Computed values

compound & symmetry & method & result \\
\hline
rhombohedral Er1 I6 K2 Rb1 & R3, #146 & PBEsol & net spin moment 0.30 μ_B/atom \\
trigonal Cs1 F6 Li1 Ti1 & P312, #149 & SevenNet-0 (machine-learned potential) & compression modulus 24 GPa \\
tetragonal Cu1 Ge1 S4 Tl1 & I-4, #82 & HSE06 & calculated band-gap energy 1.55 eV \\
tetragonal Al3 Ga2 Ta1 & P-4m2, #115 & rSCAN & electronic density of states near the Fermi level (within about 0.4 eV) 0.397 states/eV per atom \\
Cd3Zn3Te5Se & Cm & rVV10 & min. optical phonon freq. at Γ (imag. as negative) 31.36 cm^-1 \\
rhombohedral La1 Na1 O2 & R-3m, #166 & r2SCAN & mean atomic volume 20.1 A^3/atom \\
cubic Li1 Pt1 Si1 Y1 & F-43m, #216 & r2SCAN-L & effective mass of electrons 0.47 m0 \\
MnFe2Al3 & P4/mmm & r2SCAN & net spin moment 0.61 μ_B/atom \\